Computed values

## (110) Nb surface, 14.0 Å film
PW91 results
remark: doubtful: it includes the strain energy of another functional's geometry
surface energy per unit area: 2.05 J/m²
measured: Nb (Im-3m): mean surface energy 2.1 J/m² (high temperature, near melting point)

## HfSeTe, sheet, under +4.8% of biaxial strain in its plane
WC results
remark: doubtful
IP: 5.21 eV

## BiSb3Se3Te3 (Cm, #8), 2D form, 1 layer
RPBE+D3 results
remark: doubtful
IP: 4.85 eV

## TiTa3C4 (P4/mmm, #123), neutral Vac_Ti, 32-atom cell
DFT-PBEsol results
density of states within about 0.4 eV of the Fermi energy: 0.254 states/eV per atom